First-principles data

SrAc2S2H4 [I4/mmm], (100) surface, 6.2 Å film / HSE06 / theoretical bandgap energy 1.53 eV
Mo2Se3Te, I_Se defect (site 2 of 3) in a sheet, sublattice concentration 1/18 / HSE06 (remark: doubtful) / vacuum work function 4.41 eV
AlGa3Ni3Pd [#146], neutral Ni_Al defect, 32-atom cell, chemical potentials of the pure elements / r2SCAN+rVV10 / energy of formation 2.09 eV
Ru5Ni3 [P3m1] / r2SCAN-L / D(E) averaged from about 0.4 eV below to about 0.4 eV above E_F 1.223 states/eV per atom
(100)-oriented SnRh3 surface [#139], 5.9 Å slab / SCAN+rVV10 / D(E) averaged from about 0.2 eV below to about 0.2 eV above E_F 0.950 states/eV per atom
(001)-oriented perovskite RuYO3 surface, 5.1 Å slab / HSE06 / magnetization M 0.60 μ_B/atom
Zn2HgCd3Se6 [#8], neutral V_Cd defect (site 2 of 3), 36-atom supercell / mBEEF (remark: doubtful: the moment doesn't fit the electron count, so bands are partly filled on this k-mesh) / net spin magnetic moment per cell 0.993 Bohr magnetons / maximum local spin moment 0.168 Bohr magnetons
Al2Ga3InP6 [#21], neutral Ga_i defect, 24-atom cell, chemical potentials of the pure elements / r²SCAN / energy of formation 4.11 eV
Ge4C [#2] / HSE03 / D(E) averaged from about 0.4 eV below to about 0.4 eV above E_F 0.043 states/eV per atom
(010)-oriented ZnBeS2 surface [#26], 12.5 Å slab / r2SCAN+D3(BJ) (remark: doubtful: it includes the strain energy of another functional's geometry) / specific surface energy 0.76 J m⁻²
Zr3TiFe2As3 [Amm2] / PET-OMat-S (machine-learned potential) / formation energy per atom -0.81 eV/atom
MgCd3Ge2 [Pn-3m] / SCAN (remark: doubtful: it includes the strain energy of another functional's geometry) / formation energy referenced to the Fm-3m phases of Mg2Ge and Cd2Ge -6.600 meV/atom